First-principles data

Within PBEsol on HSE06 geometries, the F_O–V_O center in ordered Hf0.5Zr0.5O2 (space group Pc) (polar orthorhombic phase, Hf and Zr in alternate (001) planes, charge 0, spin 1/2, on the O site with 2 Hf and 1 Zr at a mean 2.11 Å and the O site with 2 Hf and 2 Zr at a mean 2.19 Å, about C1 symmetry, nucleus: Zr with 6 O at 2.05 to 2.27 Å, 3.53 Å from the atom with the most spin) (remark: not checked against measurements) is found to have a ⁹¹Zr quadrupole coupling constant C_Q of -22.5 MHz.
Within HSE06-D3(BJ)//r2SCAN+rVV10, the etch step (*NH)2(*O)Si(OH) + HF(g) → (*NH)(*O)SiF(OH) + *NH2 (HF breaking the Si-N back bond, with a neighbouring group of the surface as the proton's relay) on amorphous Si2N2O with 1.7 NH2, 3.4 OH and 3.4 NH per nm² (at the Si that starts bonded to O at 1.62, O at 1.66, N at 1.70 and N at 1.73 Å, whose 1.70 Å bond breaks, 1.18 nm² cell) (remark: its edge-sharing tetrahedra may be unusually reactive; one patch of a glass that a learned potential made; one site of one small amorphous model; the surface is metastable, as it has a lower form) is found to have a calculated electronic gap of the thin slab model with surface-bound products, counting surface states of 5.22 eV.
gaseous IrMeF2 (name: difluoro(methyl)iridium) was studied in ωB97M-V//ωB97X-D3(BJ), where its ΔE for cation relaxation from the neutral equilibrium structure equals -0.08 eV and its E(anion, optimized) − E(anion, neutral geometry) equals -0.32 eV.
the gas-phase dissociative ionization e⁻ + GeH2I2 → GeH2I⁺ + I + 2 e⁻ was studied in B2GP-PLYP-D3(BJ)//ωB97X-D3(BJ) (remark: not checked against measurements), where its thermodynamic energy threshold E_thr at 0 K equals 10.36 eV.
The reaction O(surface) + Cl2(g) → 2 Cl(surface) + 1/2 O2(g) on surface of amorphous HfO2, initially clean, on which O atoms at an areal density of 5.0 nm⁻² have each been replaced with 2 Cl (periodic surface cell, 1.20 nm² in area) was studied in rev-vdW-DF2//r2SCAN+rVV10 (remark: not checked against measurements; a rebuilt layer, which a real surface needn't reach; one patch of a glass that a learned potential made), where its mean reaction energy between zero coverage and this coverage equals -0.54 eV.
Within PBE0-D3(BJ)//ωB97X-D3(BJ), dissociative electron capture by gaseous HfCl2Br to give HfCl2⁻ and atomic bromine (remark: not checked against measurements) is found to have a thermodynamic energy threshold E_thr at 0 K of 3.29 eV.
Within optB88-vdW//r2SCAN+rVV10, an inhibitor layer of ethanol (bound by EtOH → C2H5O* + H*) on clean (001) surface of C54-TiSi2 (1.57 nm² of surface per supercell) (remark: r2SCAN+rVV10 missed its lab check on layers' densities and losses; the slab has a lower form) is found to have a ΔE_rxn per added molecule, 3.8 → 4.5 nm⁻² of -1.57 eV, a ΔE_rxn per added molecule, 4.5 → 5.1 nm⁻² of -1.16 eV and a ΔE_rxn per added molecule, 5.1 → 5.7 nm⁻² of -0.68 eV.
Within hybrid DFT (HSE06), N on O's site in amorphous Ga-Zn oxide (Ga:Zn = 1:2) (at an O site originally bonded to Ga at 1.86 Å, Ga at 1.87 Å, Zn at 2.00 Å) (remark: a learned potential made the glass; not checked against measurements, and a related check on crystals missed; one site in one model) is found to have a (+/-) level relative to the valence band maximum of 1.60 eV.
the gas-phase reaction SiMe3(OtBu) → SiMe2(OtBu) + Me was studied in r2SCAN-D4//PBE0-D3(BJ), where its bond dissociation enthalpy at 298 K equals 356.5 kJ/mol.
Within r2SCAN ΔSCF on r2SCAN+rVV10 geometries, an F atom (bonded to C, and to W of the surface) of intact adsorbed hexafluoroacetylacetone (enol) on adsorbate-free W(110) (θ = 0.88 nm⁻²) (remark: its lab check passed, but had no case like this) is found to have an E_B(F 1s) (E_F = 0, calibrated to one experimental line) of 687.32 eV.
interstitial hydrogen close to the interface of Al2O3 with the (0001) face of 4H-SiC (3.7 Å into the amorphous Al2O3 from interface 1, the Si face, (0001), of 4H-SiC against Al2O3, bonded to 1 O at charge +1, bonded to 2 Al at charge -1, Fermi level at the VBM of 4H-SiC, against H2 molecules) was studied in hybrid DFT (HSE06) (remark: one site in one model; its depth differs with its charge; not checked against measurements), where its defect formation energy in charge state +1 equals -1.72 eV and its defect formation energy in charge state -1 equals 2.79 eV.
Within transition-state theory on HSE06-D3(BJ)//r2SCAN+rVV10, the reaction O-H* + SiMe3(NMe2) → O-SiMe3* + HNMe2 (SiMe3(NMe2) = (dimethylamino)trimethylsilane) on amorphous InGaZnO4 surface bearing 6.9 OH groups per nm² (1.16 nm² surface unit cell, gas-phase pressure of 10 Pa) (remark: not checked against measurements; one patch of a glass that a learned potential made; the slab has a lower form) is found to have a k_B T² d ln k_des/dT for the gaseous product at 250 °C of 0.48 eV and a log10 of the desorption rate constant of the gaseous product in s⁻¹ at 250 °C of 11.2.
the Ir_2 cluster on a 1T-PtSe2 monolayer (most stable flat-lying geometry) was studied in r2SCAN+rVV10 (remark: the flat form isn't level), where its r_min(Ir-Ir) within the cluster equals 2.43 Å, its shortest adsorbate–Se(surface) distance equals 2.26 Å, its Q_Bader of the cluster equals -0.03 e, its net spin magnetization of the cluster by Hirshfeld partitioning equals 1.0 μ_B and its cluster–substrate binding energy excluding the relaxation of the detached cluster (positive = bound) equals 3.56 eV.
Within LAK on r2SCAN geometries, germanium-doped P6₃mc GaN with 1.39% substitution on the nitrogen sublattice (6.1×10²⁰ dopant atoms/cm³) (periodic neutral impurities, r2SCAN lattice of the undoped host, spin-orbit coupling neglected) (remark: not checked against measurements; one dopant per cell can't show mixed charge states) is found to have a number of delocalized host-band carriers per dopant atom of 0.00.
Within harmonic transition-state theory on RPBE//rev-vdW-DF2, the reaction cyclo[CCCH2CCHCHCHCH]* → CH2CCHCHCHCHCC* on Si-terminated PtSi(011) (axes b < a < c) is found to have a log10 k_f(200 °C) in s⁻¹ of 13.0, a log10 k_f(300 °C) in s⁻¹ of 13.1, a log10 k_f(400 °C) in s⁻¹ of 13.1 and a log10 k_r (s⁻¹) for the reverse reaction at 300 °C of 3.9.
a tetragonal PbTiO3(001) film (space group P4mm) between two short-circuited SrO-terminated SrRuO3(001) electrodes (17 cation layers, TiO2-terminated, -2% biaxial strain, cubic perovskite SrRuO3 strained to match the film, abrupt interfaces, single domain) was studied in PBEsol with a finer k-mesh on r2SCAN+rVV10 geometries (remark: the same calculation in r2SCAN+rVV10 missed its lab check; sensitive to spin; carriers spilled into the film in r2SCAN+rVV10, so barriers and fields reflect a pinned band edge, not the interface; includes any change in the interface's bonding), where its change in electron Schottky barrier height on polarization reversal (P away from minus toward the electrode) equals 1.80 eV.
C54 TiGe2 ((010) top surface, current along [100], single crystal, fully diffuse surfaces, axes chosen so that a < b < c) was studied in r2SCAN + a Boltzmann size-effect model (remark: not checked against measurements; its bulk resistivity comes from a calculation that missed its lab check), where its resistivity of a 5 nm wide square wire at 295 K equals 37.0 μΩ-cm, its resistivity of a 10 nm wide square wire at 295 K equals 24.9 μΩ-cm and its resistivity of a 20 nm wide square wire at 295 K equals 18.7 μΩ-cm.
YZn12 (space group I4/mmm) (r2SCAN structure) was studied in LAK + Boltzmann transport with a constant mean free path (remark: not checked against measurements), where its Δρ_⊥/ρ_0 (orbital, averaged over three axes, Bλ = 100 T·nm) equals 3.0 %, its Δρ_⊥/ρ_0 (orbital, averaged over three axes, Bλ = 1000 T·nm) equals 73 %, its orbital contribution to the longitudinal magnetoresistance at Bλ = 100 T nm, averaged over x, y and z equals 1.9 % and its orbital contribution to the longitudinal magnetoresistance at Bλ = 1000 T nm, averaged over x, y and z equals 31 %.
Within PBEsol ΔSCF on r2SCAN+rVV10 geometries, a Ru atom (in C8H10O2Ru; bonded to 6 C, and to 2 Ru of the surface) of the adsorbed product of the step Ru(dmbd)(CO)3 → Ru(dmbd)(CO)2* + CO* (dmbd = 2,3-dimethylbutadiene) on adsorbate-free Ru(0001) (θ = 0.99 nm⁻²) (remark: its lab check passed, but had no case like this; the product may have lower forms; less sure for a transition metal in a compound) is found to have an E_B(Ru 3d5/2) (E_F = 0, calibrated to one experimental line) of 280.03 eV and a Ru 3d5/2 CLS relative to the substrate component of 0.04 eV.
adsorbed (CH3)3CNH2 on Ir(111) was studied in rev-vdW-DF2 (remark: this method missed its lab check), where its adsorption energy ΔE_ads (exothermic negative) equals -1.57 eV and its E_f [CH4(g)/NH3(g)/H2(g) reference] equals 1.03 eV.
Interstitial Cl in rutile MgF2 (space group P42/mnm) was studied in r2SCAN with HSE06 band edges (remark: a lower state may be missing; the guest may have taken a host atom's site; an unsure finite-size correction; the carriers may be the host's own; a charge may not be stable; the host's gap may be too narrow), where its (2+/+) level relative to the valence band maximum equals 1.28 eV and its (2+/+) level's depth below the conduction band minimum equals 8.18 eV.
gaseous Co(MeCp)(CO) (name: carbonyl(methylcyclopentadienyl)cobalt) was studied in r2SCAN-D4//ωB97X-D3(BJ), where its vertical ionization energy equals 7.42 eV.
Within DFT (r2SCAN), an O atom (bonded to 4 Zn; 2.81 Å from the defect) at an O vacancy holding two H (charge 0; as two H on metals; the missing O was bonded to 1 In and 3 Zn; nearest metals Zn at 1.9 Å, Zn at 2.1 Å, In at 2.1 Å, Zn at 2.8 Å and Zn at 3.3 Å) in non-crystalline In–Ga–Zn oxide with [In]:[Ga]:[Zn] = 3:1:1 (remark: not checked against measurements; a learned potential made the glass; with the core hole its sign may differ) is found to have an initial-state chemical shift of the O 1s binding energy from its mean in the defect-free film of 0.50 eV and an initial-state chemical shift of the O 1s XPS binding energy from the same atom's defect-free value of 0.13 eV.
Within r2SCAN+rVV10, layered hexagonal AlN alloyed with In (16.7% of the cation sublattice), flat layers imposed (epitaxially strained to the (0001) plane of the wurtzite phase at +2% biaxial strain, single Al40In8N48 SQS) (remark: not checked against measurements) is found to have an a lattice parameter of 3.235 Å and a c-axis lattice parameter of 4.521 Å.